DFT results

formula, space group, functional, electronic DOS in a window of about ±0.2 eV centered on the Fermi energy [states/eV per atom], mean magnitude of the group velocity on the Fermi surface [10⁵ m/s], direction-averaged Drude plasma frequency [eV], ⟨ρλ⟩ (orientational average) [10⁻¹⁶ Ω m²], energy relative to the P63/mmc phase [meV atom⁻¹]
Ru₃Mo, #25, DFT (PBEsol), 0.907, 4.514, 6.808, 5.787, 36.16